Compound, Space group, observed, Method, Result
H₆InK₂Rh, Fm3̄m, -, r2SCAN, maximum eigenvalue of the hole effective-mass tensor 0.08 m0; VB1–VB2 splitting at the VBM 2.03 eV; minimum energy separation to the next conduction band for states near the CBM 0.00 eV; minimum energy spacing between the highest and second-highest valence bands near the band edge 1.93 eV; Nv*K* (electrons) 67.9
Ba₃BrNaS₃, R3m, -, vdW-DF-cx, magnetic moment per atom 0.00 μ_B/atom
BrClHgK, I4/mmm, -, r²SCAN+rVV10, calculated density 5.02 g/cm3; energy relative to the most stable decomposition products 164 meV atom⁻¹; cohesion energy 2.34 eV/atom
Th₃Tl₅, Cmcm, -, r²SCAN+rVV10, computed Eg 0.00 eV
Ru₂ScSn, Fm3̄m, -, r2SCAN, bulk resistivity at room temperature 31.9 μΩ cm
HfPd5, P-62m, -, r2SCAN, calculated density 12.64 g/cm3; energy relative to the most stable decomposition products 39 meV atom⁻¹; cohesion energy 5.08 eV/atom; total DOS at the Fermi energy 0.26 per eV per atom
Cl₃LiRa, P4/mbm, -, r²SCAN+rVV10, average volume per atom 23.5 Å³ per atom
α-HgS, -, "density 8.12 g/cm³ (cinnabar, 293 K); HgS (phase not stated): cohesive energy 398.3 kJ/mol, or 2.064 eV per atom (enthalpy of atomisation at 298.15 K)", r²SCAN+rVV10, calculated density 8.11 g/cm3; energy relative to the most stable decomposition products -158 meV atom⁻¹; cohesion energy 2.15 eV/atom